DFT (r2SCAN) gives an In atom (bonded to 5 O; to 6 O without the defect; 2.32 Å from the defect) at an O vacancy holding one H (charge -1; as H on metal; the missing O was bonded to 2 In, 1 Ga and 1 Zn; nearest metals Zn at 1.9 Å, In at 2.3 Å, In at 2.3 Å, Ga at 2.5 Å and In at 3.4 Å) in amorphous In-Ga-Zn oxide (In:Ga:Zn = 1:2:1) (remark: such values missed their lab check, which had only other elements; a learned potential made the glass; it may ionize in a larger cell; metals trap two of the electrons, and in HSE06 such forms are almost never as stable as charge +1; the sign means little, as η is near 1) a ¹¹⁵In NMR quadrupolar coupling parameter C_Q of 289 MHz and an asymmetry parameter η of the electric field gradient tensor of 0.94.

LAK on r2SCAN geometries predicts that an In atom (bonded to 5 O; 3.70 Å from the defect) at an O vacancy holding two H (charge 0; as two H on metals; the missing O was bonded to 3 In; nearest metals In at 2.1 Å, In at 2.2 Å, In at 2.2 Å, In at 3.0 Å and In at 3.4 Å) in amorphous oxide with a metal composition of In:Ga:Zn = 4:1:1 (remark: such values missed their lab check, which had only other elements; a learned potential made the glass) has a ¹¹⁵In NMR quadrupolar coupling parameter C_Q of 254 MHz.

LAK on r2SCAN geometries predicts that an In atom (bonded to 5 O at 2.08 to 2.32 Å) in amorphous oxide with a metal composition of In:Ga:Zn = 3:2:1 (defect-free, quenched sample 4) (remark: such values missed their lab check, which had only other elements; a learned potential made the glass) has a ¹¹⁵In NMR quadrupolar coupling parameter C_Q of -280 MHz.

r2SCAN with semicore states gives an In atom (bonded to 6 O at 2.10 to 2.44 Å) in amorphous In-Zn oxide (In:Zn = 5:1) (defect-free, quenched sample 4) (remark: such values missed their lab check, which had only other elements; a learned potential made the glass) a ¹¹⁵In NMR quadrupolar coupling parameter C_Q of 207 MHz.

DFT (r2SCAN) gives an In atom (with a share of the trapped electrons; neighbours O at 2.10, 2.10 and 2.38 Å; nearest metal Zn at 2.64 Å; 1.61 Å from the defect) at an O vacancy (charge 0; the missing O was bonded to 2 In and 2 Zn; nearest metals In at 1.6 Å, Zn at 1.8 Å, In at 2.3 Å, Zn at 2.5 Å and Zn at 3.4 Å) in amorphous oxide with a metal composition of In:Ga:Zn = 2:1:3 (remark: such values missed their lab check, which had only other elements; a learned potential made the glass; the sign means little, as η is near 1) a ¹¹⁵In NMR quadrupolar coupling parameter C_Q of 365 MHz and an asymmetry parameter η of the electric field gradient tensor of 0.99.

LAK on r2SCAN geometries gives an In atom (bonded to 6 O at 2.07 to 2.46 Å) in indium zinc oxide (amorphous, 2 In per 1 Zn) (defect-free, quenched sample 6) (remark: such values missed their lab check, which had only other elements; a learned potential made the glass) a ¹¹⁵In NMR quadrupolar coupling parameter C_Q of 227 MHz.

DFT (r2SCAN) gives an In atom (bonded to 5 O and 1 H; to 6 O without the defect; 1.96 Å from the defect) at interstitial H (charge -1; as H on metal; nearest metals In at 1.8 Å, In at 2.0 Å, Ga at 2.8 Å, Ga at 2.8 Å and In at 3.2 Å) in indium gallium oxide (amorphous, 1 In per 5 Ga) (remark: such values missed their lab check, which had only other elements; a learned potential made the glass; usually not the lowest form at this charge; includes a lasting rearrangement of the glass) a ¹¹⁵In NMR quadrupolar coupling parameter C_Q of 263 MHz and an asymmetry parameter η of the electric field gradient tensor of 0.28.

LAK on r2SCAN geometries gives an In atom (bonded to 5 O; to 6 O without the defect; 2.77 Å from the defect) at interstitial H (charge +1; as a hydroxyl; nearest metals In at 2.3 Å, In at 2.5 Å, In at 2.8 Å, In at 2.8 Å and In at 2.8 Å) in amorphous In-Ga oxide (In:Ga = 2:1) (remark: such values missed their lab check, which had only other elements; a learned potential made the glass) a ¹¹⁵In NMR quadrupolar coupling parameter C_Q of -284 MHz.